We ran r²SCAN on the Ca_{Zr}–Nb_{Zr} pair in monoclinic zirconium(IV) oxide [P2₁/c] (lowest-energy configuration for each charge state) (remark: not checked against measurements) and found that its ΔV_rel (q = -2, E_F = E_V) is 6.4 Å³ and its relaxation volume in charge state -2 with the Fermi level at the conduction band minimum is 6.2 Å³.